Calculations on the dissociation of adsorbed CH₃NHC into adsorbed CH₃NC and H on Ni(111) with harmonic transition-state theory on RPBE//rev-vdW-DF2 yield a log10(k1/s⁻¹), forward step, T = 200 °C of -1.2, a log10(k1/s⁻¹), forward step, T = 300 °C of 1.2, a log10(k1/s⁻¹), forward step, T = 400 °C of 2.9 and a log10 of the reverse reaction rate per site in s⁻¹ at unit coverages and 300 °C of -0.1.
Calculations on the reaction cyclo[C(CH2CH3)(O)CCCHCHCH]* → CH3CH2C(O)CCCHCHCH* on Mo(321) with harmonic transition-state theory on r2SCAN+rVV10//rev-vdW-DF2 (remark: the same calculation in rev-vdW-DF2 missed its lab check on barriers) yield a log10(k1/s⁻¹), forward step, T = 200 °C of 8.7, a log10(k1/s⁻¹), forward step, T = 300 °C of 9.5, a log10(k1/s⁻¹), forward step, T = 400 °C of 10.0 and a log₁₀ of the backward rate constant kb (s⁻¹) at 300 °C of 5.2.
Calculations on the reaction Al(N(CH3)2)* → Al* + N(CH3)2* on Al/Co-terminated CoAl(110) with harmonic transition-state theory on optB88-vdW//rev-vdW-DF2 (remark: the same calculation in rev-vdW-DF2 missed its lab check on barriers) yield a log10(k1/s⁻¹), forward step, T = 200 °C of -1.1, a log10(k1/s⁻¹), forward step, T = 300 °C of 1.1, a log10(k1/s⁻¹), forward step, T = 400 °C of 2.6 and a log10 of the reverse reaction rate per site in s⁻¹ at unit coverages and 300 °C of 8.6.
With harmonic transition-state theory on rev-vdW-DF2, we obtain for cyclo[C(CH₃)N(CH₃)SiHN(CH₃)]* → cyclo[C(CH₃)N(CH₃)SiN(CH₃)]* + H* on Ir(111) (remark: this method missed its lab check on barriers) a log10(k1/s⁻¹), forward step, T = 200 °C of 2.3, a log10(k1/s⁻¹), forward step, T = 300 °C of 4.2, a log10(k1/s⁻¹), forward step, T = 400 °C of 5.6 and a log10 of the reverse reaction rate per site in s⁻¹ at unit coverages and 300 °C of 5.3.
Calculations on the reaction Hacac* → acac* + H* on Ru(10-11) (Hacac: acetylacetone (enol), acac: acetylacetonate) with harmonic transition-state theory on r2SCAN+rVV10//rev-vdW-DF2 (remark: the same calculation in rev-vdW-DF2 missed its lab check on barriers) yield a log10(k1/s⁻¹), forward step, T = 200 °C of 8.8, a log10(k1/s⁻¹), forward step, T = 300 °C of 9.6, a log10(k1/s⁻¹), forward step, T = 400 °C of 10.2, a log10 of the reverse reaction rate per site in s⁻¹ at unit coverages and 300 °C of -0.2 and a log10 of the fraction of gas-phase collisions with the surface that lead to reaction at 300 °C of 0.0.
Calculations on the conversion of Ta(NH₂)F₂* to Ta(HF)(NH)F* on N-terminated ε-TaN(101̄1) with harmonic transition-state theory on rev-vdW-DF2 (remark: this method missed its lab check on barriers) yield a log10(k1/s⁻¹), forward step, T = 200 °C of -7.4, a log10(k1/s⁻¹), forward step, T = 300 °C of -3.7, a log10(k1/s⁻¹), forward step, T = 400 °C of -1.1 and a log₁₀ of the backward rate constant kb (s⁻¹) at 300 °C of 8.3.
With harmonic transition-state theory on rev-vdW-DF2, we obtain for the surface reaction Ti(CH₃)Cl₃* + AlH₂* → Ti(CH₃)Cl₂* + AlH₂Cl* on the Al-terminated γ-TiAl(110) surface (remark: this method missed its lab check on barriers) a log10 of the forward reaction rate per site in s⁻¹ at unit coverages and 200 °C of 8.8, a log10 of the forward reaction rate per site in s⁻¹ at unit coverages and 300 °C of 9.5 and a log10 of the forward reaction rate per site in s⁻¹ at unit coverages and 400 °C of 10.0.
Calculations on the reaction SiH2Br* → SiH2* + Br* on Si-terminated C54-TiSi2(111) with harmonic transition-state theory on rev-vdW-DF2 (remark: this method missed its lab check on barriers) yield a log10(k1/s⁻¹), forward step, T = 200 °C of 11.5, a log10(k1/s⁻¹), forward step, T = 300 °C of 11.6, a log10(k1/s⁻¹), forward step, T = 400 °C of 11.7 and a log10 of the reverse reaction rate per site in s⁻¹ at unit coverages and 300 °C of 10.6.
Calculations on the elementary step Al(CH₃CH(CH₂)CH₃)3I* → Al(CH₃CH(CH₂)CH₃)3* + I* on the Al termination of θ-CuAl₂(001) with harmonic transition-state theory on rev-vdW-DF2 (remark: this method missed its lab check on barriers) yield a log10(k1/s⁻¹), forward step, T = 200 °C of 7.9, a log10(k1/s⁻¹), forward step, T = 300 °C of 8.8, a log10(k1/s⁻¹), forward step, T = 400 °C of 9.4 and a log10 of the reverse reaction rate per site in s⁻¹ at unit coverages and 300 °C of 7.9.
With harmonic transition-state theory on r2SCAN+rVV10//rev-vdW-DF2, we obtain for the Cl-elimination step cyclo[CH(SiCl₃)CHCHCHCH]* → cyclo[CH(SiCl₂)CHCHCHCH]* + Cl* on a CoSi₂(110) slab with Co/Si termination (remark: the same calculation in rev-vdW-DF2 missed its lab check on barriers) a log10(k1/s⁻¹), forward step, T = 200 °C of 3.1, a log10(k1/s⁻¹), forward step, T = 300 °C of 4.6, a log10(k1/s⁻¹), forward step, T = 400 °C of 5.7, a log10 of the reverse reaction rate per site in s⁻¹ at unit coverages and 300 °C of -3.6 and a log10 of the fraction of gas-phase collisions with the surface that lead to reaction at 300 °C of -0.1.
With harmonic transition-state theory on rev-vdW-DF2, we obtain for the decomposition of chemisorbed or physisorbed CH₂CH to surface-bound C₂H₂ and H on Ni/Si-terminated NiSi(111) (remark: this method missed its lab check on barriers) a log10(k1/s⁻¹), forward step, T = 200 °C of 0.7, a log10(k1/s⁻¹), forward step, T = 300 °C of 2.9, a log10(k1/s⁻¹), forward step, T = 400 °C of 4.5 and a log10 of the reverse reaction rate per site in s⁻¹ at unit coverages and 300 °C of 3.9.
Calculations on dissociation of adsorbed AlH₃ into AlH₂* and H* on Al-terminated Al₃Ta(110) with harmonic transition-state theory on r2SCAN+rVV10//rev-vdW-DF2 (remark: the same calculation in rev-vdW-DF2 missed its lab check on barriers) yield a log10(k1/s⁻¹), forward step, T = 200 °C of 5.8, a log10(k1/s⁻¹), forward step, T = 300 °C of 7.2, a log10(k1/s⁻¹), forward step, T = 400 °C of 8.2 and a log10 of the fraction of gas-phase collisions with the surface that lead to reaction at 300 °C of 0.0.
Calculations on the reaction CHCCH* → CHC* + CH* on Cu(111) with harmonic transition-state theory on optB88-vdW//rev-vdW-DF2 (remark: the same calculation in rev-vdW-DF2 missed its lab check on barriers) yield a log10(k1/s⁻¹), forward step, T = 200 °C of -5.6, a log10(k1/s⁻¹), forward step, T = 300 °C of -2.3, a log10(k1/s⁻¹), forward step, T = 400 °C of 0.0 and a log10 of the reverse reaction rate per site in s⁻¹ at unit coverages and 300 °C of 6.8.
Calculations on dissociation of adsorbed RuF₅ into RuF₄* and F* on Al-terminated RuAl(100) with harmonic transition-state theory on RPBE//rev-vdW-DF2 (remark: it probably has a faster way to split) yield a log10(k1/s⁻¹), forward step, T = 200 °C of 7.8, a log10(k1/s⁻¹), forward step, T = 300 °C of 8.8, a log10(k1/s⁻¹), forward step, T = 400 °C of 9.6, a log10 of the reverse reaction rate per site in s⁻¹ at unit coverages and 300 °C of -7.7 and a log10 of the fraction of gas-phase collisions with the surface that lead to reaction at 300 °C of 0.0.
Calculations on the reaction BH* → B* + H* on Rh(111) precovered with 13.9 F per nm² (1.01 nm² cell) with harmonic transition-state theory on r2SCAN+rVV10//rev-vdW-DF2 (remark: the same calculation in rev-vdW-DF2 missed its lab check on clean surfaces' barriers; an adsorbed state may be short-lived; only an estimate, as no saddle converged; the slab's lower magnetic state isn't used) yield a log10(k1/s⁻¹), forward step, T = 200 °C of -6.7, a log10(k1/s⁻¹), forward step, T = 300 °C of -3.3 and a log10(k1/s⁻¹), forward step, T = 400 °C of -0.8.
With harmonic transition-state theory on RPBE//rev-vdW-DF2, we obtain for the surface reaction CHCCHCC(ads) → CCCHCC(ads) + H(ads) on ScSi(010) with mixed Sc/Si termination (c < a < b) a log10(k1/s⁻¹), forward step, T = 200 °C of 4.2, a log10(k1/s⁻¹), forward step, T = 300 °C of 5.7, a log10(k1/s⁻¹), forward step, T = 400 °C of 6.9 and a log10 of the reverse reaction rate per site in s⁻¹ at unit coverages and 300 °C of 5.3.
Calculations on the decomposition of chemisorbed or physisorbed CH₃NH₂ to surface-bound CH₃NH and H on Hf/N-terminated HfN(100) with harmonic transition-state theory on rev-vdW-DF2 (remark: this method missed its lab check on barriers; the program warned about an electronic state; the barrier may be too low, as DFT didn't follow the whole path) yield a log10(k1/s⁻¹), forward step, T = 200 °C of 3.2, a log10(k1/s⁻¹), forward step, T = 300 °C of 4.9, a log10(k1/s⁻¹), forward step, T = 400 °C of 6.1, a log10 of the reverse reaction rate per site in s⁻¹ at unit coverages and 300 °C of 0.9 and a log10 of the fraction of gas-phase collisions with the surface that lead to reaction at 300 °C of -1.5.
Calculations on CH₃CCH₂* -> CH₂CCH₂* + H* on δ-Ni₂Si(100) with Ni termination, in the b < a < c setting with harmonic transition-state theory on r2SCAN+rVV10//rev-vdW-DF2 (remark: the same calculation in rev-vdW-DF2 missed its lab check on barriers) yield a log10(k1/s⁻¹), forward step, T = 200 °C of 4.7, a log10(k1/s⁻¹), forward step, T = 300 °C of 6.1, a log10(k1/s⁻¹), forward step, T = 400 °C of 7.1 and a log10 of the reverse reaction rate per site in s⁻¹ at unit coverages and 300 °C of 8.0.
With harmonic transition-state theory on rev-vdW-DF2, we obtain for the reaction SiF3I* → SiF3* + I* on Si-terminated tetragonal MoSi2(112) (remark: this method missed its lab check on barriers) a log10(k1/s⁻¹), forward step, T = 200 °C of 9.0, a log10(k1/s⁻¹), forward step, T = 300 °C of 9.6, a log10(k1/s⁻¹), forward step, T = 400 °C of 10.0, a log10 of the reverse reaction rate per site in s⁻¹ at unit coverages and 300 °C of -2.7 and a log10 of the fraction of gas-phase collisions with the surface that lead to reaction at 300 °C of -3.7.
Calculations on the reaction chain-C6* → 2 CCC* on Al/Rh-terminated RhAl(110) (chain-C6: a chain of bare carbon atoms) with harmonic transition-state theory on RPBE//rev-vdW-DF2 (remark: a much lower path may exist) yield a log10(k1/s⁻¹), forward step, T = 200 °C of -13.2, a log10(k1/s⁻¹), forward step, T = 300 °C of -8.9, a log10(k1/s⁻¹), forward step, T = 400 °C of -5.8 and a log10 of the reverse reaction rate per site in s⁻¹ at unit coverages and 300 °C of 8.7.
Calculations on the reaction SiClF3* → SiF3* + Cl* on Co/Si-terminated CoSi(100) with harmonic transition-state theory on r2SCAN+rVV10//rev-vdW-DF2 (remark: the same calculation in rev-vdW-DF2 missed its lab check on barriers; DFT didn't follow the whole path; the slab's lower magnetic state isn't used) yield a log10(k1/s⁻¹), forward step, T = 200 °C of 7.5, a log10(k1/s⁻¹), forward step, T = 300 °C of 8.3, a log10(k1/s⁻¹), forward step, T = 400 °C of 8.9, a log10 of the reverse reaction rate per site in s⁻¹ at unit coverages and 300 °C of -0.4 and a log10 of the fraction of gas-phase collisions with the surface that lead to reaction at 300 °C of -3.3.
With harmonic transition-state theory on rev-vdW-DF2, we obtain for the reaction Al(CH3)(Cp)* → Al(CH3)* + (Cp)* on Al-terminated Al3Ti(110) (remark: this method missed its lab check on barriers) a log10(k1/s⁻¹), forward step, T = 200 °C of 10.3, a log10(k1/s⁻¹), forward step, T = 300 °C of 10.8, a log10(k1/s⁻¹), forward step, T = 400 °C of 11.1 and a log10 of the reverse reaction rate per site in s⁻¹ at unit coverages and 300 °C of 8.9.
Calculations on the decomposition of *CCCC to *CCC and *C over IrSi(011) with Si termination (axis convention b < a < c) with harmonic transition-state theory on rev-vdW-DF2 (remark: this method missed its lab check on barriers; the barrier may be too low, as DFT didn't follow the whole path) yield a log10(k1/s⁻¹), forward step, T = 200 °C of -5.1, a log10(k1/s⁻¹), forward step, T = 300 °C of -2.0, a log10(k1/s⁻¹), forward step, T = 400 °C of 0.1 and a log10 of the reverse reaction rate per site in s⁻¹ at unit coverages and 300 °C of 6.9.
Calculations on the WO₂Cl₂* + H* → WO₂Cl* + HCl* step on the (110) surface of W with harmonic transition-state theory on r2SCAN+rVV10//rev-vdW-DF2 (remark: the same calculation in rev-vdW-DF2 missed its lab check on barriers; a pose with a barely broken bond is lower; probably too high; no saddle, and the path may rise further) yield a log10 of the forward reaction rate per site in s⁻¹ at unit coverages and 200 °C of -10.1, a log10 of the forward reaction rate per site in s⁻¹ at unit coverages and 300 °C of -5.7 and a log10 of the forward reaction rate per site in s⁻¹ at unit coverages and 400 °C of -2.6.
Calculations on cleavage of COOH* into CO* and OH* on MnP-type RhSi(011) terminated by Si (axis convention b < a < c) with harmonic transition-state theory on optB88-vdW//rev-vdW-DF2 (remark: the same calculation in rev-vdW-DF2 missed its lab check on barriers; the saddle is mainly another motion than the bond's breaking) yield a log10(k1/s⁻¹), forward step, T = 200 °C of 4.7, a log10(k1/s⁻¹), forward step, T = 300 °C of 6.3, a log10(k1/s⁻¹), forward step, T = 400 °C of 7.3 and a log10 of the reverse reaction rate per site in s⁻¹ at unit coverages and 300 °C of -4.2.
With harmonic transition-state theory on RPBE//rev-vdW-DF2, we obtain for the reaction CH3CH* → CH3* + CH* on Si-terminated NbSi2(10-12) a log10(k1/s⁻¹), forward step, T = 200 °C of -6.1, a log10(k1/s⁻¹), forward step, T = 300 °C of -2.7, a log10(k1/s⁻¹), forward step, T = 400 °C of -0.3 and a log10 of the reverse reaction rate per site in s⁻¹ at unit coverages and 300 °C of -6.5.
With harmonic transition-state theory on r2SCAN+rVV10//rev-vdW-DF2, we obtain for the NiHCl* + H* → NiCl* + H₂* step on the (110) surface of NiAl with mixed Al/Ni termination (remark: the same calculation in rev-vdW-DF2 missed its lab check on barriers) a log10 of the forward reaction rate per site in s⁻¹ at unit coverages and 200 °C of -0.6, a log10 of the forward reaction rate per site in s⁻¹ at unit coverages and 300 °C of 1.8, a log10 of the forward reaction rate per site in s⁻¹ at unit coverages and 400 °C of 3.5 and a log10 of the reverse reaction rate per site in s⁻¹ at unit coverages and 300 °C of 7.2.
Calculations on the reaction Al(C2H5)Cl2* → Al(C2H5)Cl* + Cl* on Al/Sc-terminated Al3Sc(111) with harmonic transition-state theory on r2SCAN+rVV10//rev-vdW-DF2 (remark: the same calculation in rev-vdW-DF2 missed its lab check on barriers) yield a log10(k1/s⁻¹), forward step, T = 200 °C of 11.8, a log10(k1/s⁻¹), forward step, T = 300 °C of 12.0, a log10(k1/s⁻¹), forward step, T = 400 °C of 12.1, a log10 of the reverse reaction rate per site in s⁻¹ at unit coverages and 300 °C of 9.9 and a log10 of the fraction of gas-phase collisions with the surface that lead to reaction at 300 °C of 0.0.
Calculations on the dissociation of adsorbed C₂H₂ into adsorbed CHC and H on Pt(111) with harmonic transition-state theory on optB88-vdW//rev-vdW-DF2 (remark: the same calculation in rev-vdW-DF2 missed its lab check on barriers) yield a log10(k1/s⁻¹), forward step, T = 200 °C of 0.0, a log10(k1/s⁻¹), forward step, T = 300 °C of 2.3, a log10(k1/s⁻¹), forward step, T = 400 °C of 4.0, a log10 of the reverse reaction rate per site in s⁻¹ at unit coverages and 300 °C of 7.1 and a log10 of the fraction of gas-phase collisions with the surface that lead to reaction at 300 °C of 0.0.